| crystal | system | theory | remark | result |
|---|---|---|---|---|
| polar Pca2₁ phase of Hf0.5Zr0.5O2 with 3.12 cat.% Sr and compensating vacancies on 1.56% of O sites | (001) film, in-plane biaxial strain -2%, a single quasi-random Zr16Hf15SrO63 configuration | GGA-PBEsol | not checked against measurements | calculated Eg (counting any defect levels) 3.7 eV |
| polar Pca2₁ phase of ZrO2 with 6.25 cat.% Yb and compensating vacancies on 1.56% of O sites | at zero stress, one Zr30Yb2O63 SQS realization, spatially uniform switching, roles of polar and spacer layers exchanged | HSE06 on r2SCAN+rVV10 geometries | 4f levels left out | calculated Eg (at the transition state) 5.2 eV |
| 5-layer stack of MoS2 in AbA CaC BcB CbC BcB stacking | stacking order: bottom → top, anions: uppercase | HSE06 on r2SCAN+rVV10 geometries | not checked against measurements | calculated Eg 1.5 eV |
| polar Pca2₁ phase of Hf0.5Zr0.5O2 with 6.25 cat.% La and compensating vacancies on 1.56% of O sites | (001) film under -2% biaxial strain, one quasirandom Hf15Zr15La2O63 supercell, lowest of the unconstrained polarization-reversal paths found, 32 f.u. reversed | HSE06 on r2SCAN+rVV10 geometries | - | calculated Eg (at the transition state) 5.3 eV |
| Al-doped antipolar orthorhombic Pbca HfO2 with 6.25% Al on the cation sites and 1.56% charge-compensating O vacancies on the O sites | epitaxially strained to the (111) plane of the polar phase at +3% biaxial strain, in its own lowest-energy orientation, single Hf30Al2O63 SQS | HSE06 on r2SCAN+rVV10 geometries | not checked against measurements | calculated Eg (counting any defect levels) 5.6 eV |
| rutile-type TiO2 | (111) thin film, in-plane strain 25% of that for lattice matching to WO2, film space group C2/c | LDA | not checked against measurements | calculated Eg 1.9 eV |
| tetragonal (P42/nmc) ZrO2 with Ba on 3.12% of the cation sites and compensating vacancies on 1.56% of the O sites | clamped to the polar phase's (001) plane at -3% biaxial strain, in its own lowest orientation, one quasi-random Zr31BaO63 cell | LDA | not checked against measurements | calculated Eg (counting any defect levels) 3.8 eV |
| (Al, Ge)-codoped HfO2 in the antipolar Pbca structure (12.5% and 6.25% cation substitution, respectively, with compensating vacancies at 3.12% of O sites) | fully relaxed, single Hf26Al4Ge2O62 SQS | HSE06 on r2SCAN+rVV10 geometries | not checked against measurements | calculated Eg (counting any defect levels) 5.7 eV |